Calculated properties

According to rev-vdW-DF2, CO adsorbed on Mo(111) has a ΔE_ZPE upon adsorption of 0.03 eV, a net Bader charge of the adsorbate of -1.14 e, a change in work function due to adsorption of one adsorbate per 1.2 nm² of 0.17 eV and a largest harmonic frequency of the adsorbed species of 1210 cm⁻¹.